Computed values

amorphous In-Ga-Zn oxide (In:Ga:Zn = 1:2:1), In atom (with a share of the trapped electrons; neighbours O at 2.17, 2.26, 2.27 and 2.43 Å; nearest metal Zn at 2.80 Å; 1.64 Å from the defect) at an O vacancy (charge 0; the missing O was bonded to 1 In and 2 Zn; nearest metals Zn at 1.6 Å, In at 1.6 Å, Zn at 1.9 Å, Ga at 3.4 Å and Ga at 3.6 Å)
functional: LAK ΔSCF on r²SCAN geometries
remark: not checked against measurements; a learned potential made the glass
In 3d binding energy relative to the average for indium in the defect-free film: -0.20 eV

amorphous InZnO_x (In/Zn = 1/1), In atom (neighbours O at 2.13, 2.19, 2.20, 2.23 and 2.26 Å; H at 1.95 Å; nearest metal Zn at 3.07 Å; 1.95 Å from the defect) at an O vacancy holding one H (charge -1; as H on metal; the missing O was bonded to 3 In; nearest metals In at 2.1 Å, In at 2.2 Å, In at 2.3 Å, Zn at 3.1 Å and Zn at 3.2 Å)
functional: HSE06 ΔSCF on r²SCAN geometries
remark: not checked against measurements; a learned potential made the glass; it may ionize in a larger cell; metals trap two of the electrons, and in HSE06 such forms are almost never as stable as charge +1; without the cell's charged background, about 0.2 eV higher per unit of positive charge
In 3d binding energy relative to the average for indium in the defect-free film: -0.10 eV

amorphous In-Ga-Zn oxide (In:Ga:Zn = 2:1:3), In atom (with a share of the trapped electrons; neighbours O at 2.25, 2.27, 2.31, 2.36 and 2.41 Å; nearest metal Zn at 3.03 Å; 1.91 Å from the defect) at an O vacancy (charge 0; the missing O was bonded to 3 In; nearest metals In at 1.9 Å, In at 2.0 Å, In at 2.6 Å, Ga at 2.7 Å and Ga at 3.2 Å)
functional: HSE06 ΔSCF on r²SCAN geometries
remark: not checked against measurements; a learned potential made the glass
In 3d binding energy relative to the average for indium in the defect-free film: -0.44 eV

amorphous InZnO_x (In/Zn = 5/1), In atom (with a share of the trapped electrons; neighbours O at 2.13, 2.25, 2.26 and 2.40 Å; nearest metal In at 2.89 Å; 1.94 Å from the defect) at an O vacancy with one H 3.7 Å away (charge -1; as H on metal; the missing O was bonded to 3 In; the metals nearest to the vacant site are In at 1.9 Å, In at 2.0 Å, In at 2.4 Å, In at 2.7 Å and Zn at 4.0 Å)
functional: r²SCAN ΔSCF
remark: not checked against measurements; a learned potential made the glass; the structure isn't a minimum in HSE06; it may ionize in a larger cell; metals trap two of the electrons, and in HSE06 such forms are almost never as stable as charge +1; without the cell's charged background, about 0.2 eV higher per unit of positive charge
In 3d binding energy relative to the average for indium in the defect-free film: -0.38 eV

amorphous InGaO_x (In/Ga = 3/1), In atom (neighbours O at 2.01, 2.04, 2.05, 2.23 and 2.43 Å; nearest metal Ga at 3.28 Å; 2.23 Å from the defect) at an O vacancy (charge +2; the missing O was bonded to 3 In and 1 Ga; nearest metals In at 1.9 Å, In at 2.2 Å, Ga at 2.4 Å, In at 2.6 Å and In at 3.3 Å)
functional: HSE06 ΔSCF on r²SCAN geometries
remark: not checked against measurements; a learned potential made the glass; without the cell's charged background, about 0.2 eV higher per unit of positive charge
In 3d binding energy relative to the average for indium in the defect-free film: 0.53 eV

non-crystalline In–Ga–Zn oxide with [In]:[Ga]:[Zn] = 10:1:1, In atom (with a share of the trapped electrons; neighbours O at 2.17, 2.21, 2.34, 2.51 and 2.58 Å; nearest metal In at 3.06 Å; 2.91 Å from the defect) at interstitial H (charge -1; as a hydroxyl; nearest metals In at 2.3 Å, Zn at 2.4 Å, In at 2.5 Å, In at 2.7 Å and In at 2.9 Å)
functional: LAK ΔSCF on r²SCAN geometries
remark: not checked against measurements; a learned potential made the glass; it may ionize in a larger cell; metals trap two of the electrons, and in HSE06 such forms are almost never as stable as charge +1; includes a lasting rearrangement of the glass; without the cell's charged background, about 0.2 eV higher per unit of positive charge
In 3d binding energy relative to the average for indium in the defect-free film: -0.62 eV

amorphous In-Ga oxide (In:Ga = 2:1), metal with a share of the trapped electrons at an O vacancy (charge 0)
functional: HSE06 ΔSCF on r²SCAN geometries
remark: not checked against measurements; a learned potential made the glass; some sites may ionize in a larger cell; some sites aren't minima in HSE06; some sites include a lasting rearrangement of the glass
mean In 3d core-level binding-energy shift over the 19 sites bonded to 5 O (relative to the In mean in the defect-free film): -0.39 eV

non-crystalline In–Ga–Zn oxide with [In]:[Ga]:[Zn] = 3:1:1, In atom (with a share of the trapped electrons; neighbours O at 2.16, 2.18, 2.31 and 2.57 Å; nearest metal Zn at 2.68 Å; 2.62 Å from the defect) at an O vacancy holding one H (charge -1; as H on metal; the missing O was bonded to 2 In and 2 Zn; nearest metals Zn at 1.8 Å, Zn at 1.9 Å, In at 2.1 Å, In at 2.6 Å and Zn at 3.7 Å)
functional: r²SCAN ΔSCF
remark: not checked against measurements; a learned potential made the glass; it may ionize in a larger cell; metals trap two of the electrons, and in HSE06 such forms are almost never as stable as charge +1; without the cell's charged background, about 0.2 eV higher per unit of positive charge
In 3d binding energy relative to the average for indium in the defect-free film: -0.69 eV

amorphous SiO2 on amorphous InGaZnO4 (model 2), In atom (bonded to 6 O at 2.11 to 2.48 Å; 3.6 Å from the defect's centre; 0.3 Å into the amorphous InGaZnO4 from the interface) at an O vacancy with added H (charge +3; 0.6 Å into the amorphous InGaZnO4 from the interface) in a stack
functional: HSE06 ΔSCF
remark: atoms' shifts narrowly missed their lab check; one small model of the interface; includes a wider rearrangement of the stack; atoms move off their sites; the passivant doesn't stay bonded at the defect
In 3d core-level shift relative to the same atom in the defect-free structure: 1.24 eV

amorphous InZnO_x (In/Zn = 2/1), In atom (with a share of the trapped electrons; neighbours O at 2.21, 2.22, 2.25 and 2.36 Å; nearest metal Zn at 2.72 Å; 1.84 Å from the defect) at an O vacancy with one H 3.8 Å away (charge -1; as H on metal; the missing O was bonded to 3 In and 1 Zn; the metals nearest to the vacant site are Zn at 1.8 Å, In at 1.8 Å, In at 2.2 Å, Zn at 2.9 Å and In at 3.2 Å)
functional: LAK ΔSCF on r²SCAN geometries
remark: not checked against measurements; a learned potential made the glass; it may ionize in a larger cell; metals trap two of the electrons, and in HSE06 such forms are almost never as stable as charge +1; without the cell's charged background, about 0.2 eV higher per unit of positive charge
In 3d binding energy relative to the average for indium in the defect-free film: -0.21 eV

non-crystalline In–Ga–Zn oxide with [In]:[Ga]:[Zn] = 4:1:1, In atom (neighbours O at 2.05, 2.07, 2.16, 2.19 and 2.29 Å; nearest metal In at 3.16 Å; 1.97 Å from the defect) at an O vacancy (charge +2; the missing O was bonded to 4 In; nearest metals In at 2.0 Å, In at 2.3 Å, In at 2.5 Å, In at 2.6 Å and In at 3.1 Å)
functional: HSE06 ΔSCF on r²SCAN geometries
remark: not checked against measurements; a learned potential made the glass; includes a lasting rearrangement of the glass; without the cell's charged background, about 0.2 eV higher per unit of positive charge
In 3d binding energy relative to the average for indium in the defect-free film: 0.35 eV

non-crystalline In–Ga–Zn oxide with [In]:[Ga]:[Zn] = 3:2:1, In atom (with a share of the trapped electrons; neighbours O at 2.13, 2.19, 2.21, 2.28 and 2.41 Å; nearest metal Ga at 2.63 Å; 1.92 Å from the defect) at an O vacancy (charge 0; the missing O was bonded to 1 In and 2 Ga; nearest metals Ga at 1.5 Å, In at 1.9 Å, Ga at 2.2 Å, Ga at 3.4 Å and Ga at 3.5 Å)
functional: LAK ΔSCF on r²SCAN geometries
remark: not checked against measurements; a learned potential made the glass
In 3d binding energy relative to the average for indium in the defect-free film: -0.61 eV

non-crystalline In–Ga–Zn oxide with [In]:[Ga]:[Zn] = 2:1:1, In atom (with a share of the trapped electrons; neighbours O at 2.07, 2.12, 2.17, 2.22 and 2.46 Å; nearest metal In at 2.82 Å; 2.6 Å from the defect) at an O vacancy (charge 0; the missing O was bonded to 2 In, 1 Ga and 1 Zn; nearest metals Ga at 2.2 Å, Zn at 2.2 Å, In at 2.3 Å, In at 2.6 Å and In at 3.0 Å)
functional: HSE06 ΔSCF on r²SCAN geometries
remark: not checked against measurements; a learned potential made the glass; includes a lasting rearrangement of the glass
In 3d binding energy relative to the average for indium in the defect-free film: -0.49 eV

non-crystalline In–Ga–Zn oxide with [In]:[Ga]:[Zn] = 4:2:3, In atom (with a share of the trapped electrons; neighbours O at 2.10, 2.22, 2.24, 2.37 and 2.45 Å; nearest metal In at 2.82 Å; 2.13 Å from the defect) at an O vacancy holding one H (charge -1; as H on metal; the missing O was bonded to 2 In and 2 Zn; nearest metals In at 1.7 Å, In at 2.1 Å, Zn at 2.3 Å, Zn at 2.3 Å and In at 3.2 Å)
functional: LAK ΔSCF on r²SCAN geometries
remark: not checked against measurements; a learned potential made the glass; metals trap two of the electrons, and in HSE06 such forms are almost never as stable as charge +1; without the cell's charged background, about 0.2 eV higher per unit of positive charge
In 3d binding energy relative to the average for indium in the defect-free film: -0.25 eV

non-crystalline In–Ga–Zn oxide with [In]:[Ga]:[Zn] = 2:3:1, In atom (with a share of the trapped electrons; neighbours O at 2.08, 2.22, 2.25 and 2.56 Å; nearest metal Ga at 2.68 Å; 5.34 Å from the defect) at interstitial H (charge -1; as a hydroxyl; nearest metals Ga at 2.6 Å, Ga at 2.6 Å, Ga at 2.8 Å, Ga at 3.4 Å and Zn at 3.4 Å)
functional: HSE06 ΔSCF on r²SCAN geometries
remark: not checked against measurements; a learned potential made the glass; it may ionize in a larger cell; metals trap two of the electrons, and in HSE06 such forms are almost never as stable as charge +1; without the cell's charged background, about 0.2 eV higher per unit of positive charge
In 3d binding energy relative to the average for indium in the defect-free film: -0.84 eV

amorphous InZnO_x (In/Zn = 1/2), In atom (with a share of the trapped electrons; neighbours O at 2.18, 2.19, 2.20 and 2.46 Å; nearest metal Zn at 2.54 Å; 3.93 Å from the defect) at interstitial H (charge -1; as a hydroxyl; nearest metals Zn at 2.3 Å, Zn at 2.5 Å, In at 2.6 Å, In at 2.6 Å and In at 2.8 Å)
functional: r²SCAN ΔSCF
remark: not checked against measurements; a learned potential made the glass; it may ionize in a larger cell; metals trap two of the electrons, and in HSE06 such forms are almost never as stable as charge +1; includes a lasting rearrangement of the glass; without the cell's charged background, about 0.2 eV higher per unit of positive charge
In 3d binding energy relative to the average for indium in the defect-free film: -0.72 eV

non-crystalline In–Ga–Zn oxide with [In]:[Ga]:[Zn] = 3:1:2, In atom (with a share of the trapped electrons; neighbours O at 2.17, 2.18, 2.19 and 2.20 Å; H at 2.41 Å; nearest metal Ga at 2.71 Å; 2.07 Å from the defect) at an O vacancy with one H 2.3 Å away (charge -1; as H on metal; the missing O was bonded to 3 In and 1 Ga; the metals nearest to the vacant site are Ga at 1.8 Å, In at 2.1 Å, In at 2.3 Å, In at 2.7 Å and Zn at 3.0 Å)
functional: LAK ΔSCF on r²SCAN geometries
remark: not checked against measurements; a learned potential made the glass; the structure isn't a minimum in HSE06; it may ionize in a larger cell; metals trap two of the electrons, and in HSE06 such forms are almost never as stable as charge +1; without the cell's charged background, about 0.2 eV higher per unit of positive charge
In 3d binding energy relative to the average for indium in the defect-free film: -0.99 eV

amorphous InGaZnO4 of low density (5.24 g/cm³), In atom (with a share of the trapped electrons; neighbours O at 2.07, 2.22, 2.50 and 2.51 Å; nearest metal Zn at 2.54 Å; 1.91 Å from the defect) at an O vacancy with one H 2.5 Å away (charge -1; as H on metal; the missing O was bonded to 1 In and 2 Zn; the metals nearest to the vacant site are Zn at 1.2 Å, In at 1.9 Å, Zn at 2.8 Å, Ga at 3.1 Å and Ga at 3.4 Å)
functional: LAK ΔSCF on r²SCAN geometries
remark: not checked against measurements; a learned potential made the glass; metals trap two of the electrons, and in HSE06 such forms are almost never as stable as charge +1; without the cell's charged background, about 0.2 eV higher per unit of positive charge
In 3d binding energy relative to the average for indium in the defect-free film: -0.33 eV

non-crystalline In–Ga–Zn oxide with [In]:[Ga]:[Zn] = 5:1:6, In atom (neighbours O at 2.08, 2.13, 2.15, 2.25, 2.25 and 2.35 Å; nearest metal Zn at 2.99 Å), melt-quench model no. 7, without defects
functional: LAK ΔSCF on r²SCAN geometries
remark: not checked against measurements; a learned potential made the glass
In 3d binding energy relative to the average for indium in the defect-free film: -0.05 eV

amorphous InGaO_x (In/Ga = 1/1), random atom, no defects introduced
functional: r²SCAN ΔSCF
remark: not checked against measurements; a learned potential made the glass
average In 3d binding energy shift of 16 sites with respect to the In average in the defect-free film: -0.11 eV
ΔBE(In 3d) relative to the In mean in the defect-free film (min of 16 sites): -0.74 eV
In 3d binding energy minus its mean over In atoms in the defect-free film, highest of 16 sites: 0.51 eV
In 3d binding energy shift scatter (1σ, 16 sites): 0.28 eV
mean In 3d core-level binding-energy shift over the 5 sites bonded to 5 O (relative to the In mean in the defect-free film): 0.01 eV
mean In 3d core-level binding-energy shift over the 10 sites bonded to 6 O (relative to the In mean in the defect-free film): -0.14 eV

amorphous InGaO_x (In/Ga = 1/2), In atom (with a share of the trapped electrons; neighbours O at 2.12, 2.19 and 2.28 Å; H at 2.18 Å; nearest metal In at 2.87 Å; 2.06 Å from the defect) at an O vacancy holding one H (charge -1; as H on metal; the missing O was bonded to 1 In and 2 Ga; nearest metals Ga at 1.8 Å, In at 2.1 Å, Ga at 2.4 Å, In at 3.0 Å and Ga at 3.6 Å)
functional: r²SCAN ΔSCF
remark: not checked against measurements; a learned potential made the glass; it may ionize in a larger cell; metals trap two of the electrons, and in HSE06 such forms are almost never as stable as charge +1; without the cell's charged background, about 0.2 eV higher per unit of positive charge
In 3d binding energy relative to the average for indium in the defect-free film: -0.69 eV

non-crystalline In–Ga–Zn oxide with [In]:[Ga]:[Zn] = 1:4:1, In atom (neighbours O at 2.02, 2.06, 2.07 and 2.08 Å; nearest metal Ga at 3.32 Å), melt-quench model no. 6, without defects
functional: HSE06 ΔSCF on r²SCAN geometries
remark: not checked against measurements; a learned potential made the glass
In 3d binding energy relative to the average for indium in the defect-free film: 0.25 eV

non-crystalline In–Ga–Zn oxide with [In]:[Ga]:[Zn] = 5:1:3, In atom (with a share of the trapped electrons; neighbours O at 2.16, 2.20, 2.28 and 2.30 Å; nearest metal Zn at 2.80 Å; 1.94 Å from the defect) at an O vacancy (charge 0; the missing O was bonded to 2 In and 2 Zn; nearest metals Zn at 1.5 Å, In at 1.9 Å, In at 2.0 Å, Zn at 2.9 Å and Zn at 3.5 Å)
functional: r²SCAN ΔSCF
remark: not checked against measurements; a learned potential made the glass; the structure isn't a minimum in HSE06
In 3d binding energy relative to the average for indium in the defect-free film: -0.14 eV

amorphous In2O3, In atom (neighbours O at 2.09, 2.13, 2.15, 2.28, 2.31 and 2.35 Å; nearest metal In at 3.16 Å; 2.55 Å from the defect) at interstitial H (charge +1; as a hydroxyl; nearest metals In at 2.6 Å, In at 2.6 Å, In at 2.6 Å, In at 2.7 Å and In at 2.8 Å)
functional: HSE06 ΔSCF on r²SCAN geometries
remark: not checked against measurements; a learned potential made the glass; without the cell's charged background, about 0.2 eV higher per unit of positive charge
In 3d binding energy relative to the average for indium in the defect-free film: 0.63 eV

zinc-blende CdTe, Na dopant on a Cd site next to an In dopant on a Cd site (NaCd–InCd), charge 0, atom: In with 4 Te at 2.78 to 2.84 Å, part of the defect
functional: PBEsol ΔSCF on r²SCAN geometries
remark: such values missed their lab check, which had only other elements
In 3d binding energy minus that of indium substituting for cadmium in charge state +1: -0.27 eV

amorphous HfO2 on amorphous In2O3, In atom (bonded to 5 O at 2.11 to 2.34 Å; 2.8 Å from the defect's centre; 3.4 Å into the amorphous In2O3 from the interface) at an O vacancy with 2 N in place of 2 O beside it (charge +5; spin moment 1 μB; 0.7 Å into the amorphous In2O3 from the interface) in a stack
functional: PBEsol ΔSCF on HSE06 geometries
remark: atoms' shifts narrowly missed their lab check; one small model of the interface; the mean of any spin-split line; includes a wider rearrangement of the stack; an unsure alignment; atoms move off their sites; the defect has rebonded away from its first site
In 3d binding energy shift relative to the average inside the defect-free amorphous In2O3: 0.59 eV